With r²SCAN ΔSCF on r²SCAN+rVV10 geometries, we obtain for an N atom (in C6H20N3Sn, which has no bond to the surface; bonded to H, 2 C and Sn; donating an H bond to O; one of 2 alike) of reacted Sn(NMe2)4 (split into C6H20N3Sn (with H2 from the slab, with no bond to the surface) and C2H7N (with H from the slab, with no bond to the surface)) on O-terminated TiN(111) (1 ML of O on the sites of the next N layer, with H on one third of the O atoms) (coverage 1.08 × 10¹⁴ cm⁻²) (remark: its lab check passed, but had no case like this; an idealized termination; other products may be lower) a N 1s BE shift from the substrate line (initial-state part only) of 0.92 eV.